Simulation summary

GaSi2P (space group R3m, #160); HSE06; computed E_gap 1.5 eV
NbS2ICl (space group P-1); optB86b-vdW; volume per atom 25 Å3/atom
La2MgZrO6 (space group R-3, #148); PBE0; Eg (PBE0) 6.81 eV
Ti3Sb (space group Pm-3n); LDA; ρ 6.66 g/cm^3; density of states at the Fermi level 1.70 per eV per atom
Li4Y3Si4 (space group Immm); r2SCAN; ρ 3.35 g/cm^3; energy relative to the most stable decomposition products 7 meV per atom; atomisation energy per atom 4.01 eV/atom; density of states at the Fermi level 0.23 per eV per atom
AgAuS (space group P2_1/m, #11); r2SCAN+rVV10; formation enthalpy 0.0 eV/atom
NbPdSi (space group Pnma, #62); PBE; degree of current spin polarization (negative when minority-spin dominated) 0.0 %; anisotropy ratio of the plasma frequency (max/min) 1.07
PbBrF (space group P4/nmm); HSE06; static dielectric constant ε0 90
Ba2Ag2Te3 (space group R-3m, #166); a fit to the RPA's screening (on r2SCAN's bands); inverse screening radius 1.18 Å⁻¹
TbPd2In (space group Fm-3m, #225); r2SCAN; ρ 10.47 g/cm^3; energy relative to the most stable decomposition products 15 meV per atom; density of states at the Fermi level 0.49 per eV per atom
CsZnInF6 (space group Imma); HSE06; computed E_gap 5.5 eV
(331)-oriented NaCl-type HgPo surface; r2SCAN+rVV10; surface formation energy 0.4 J m-2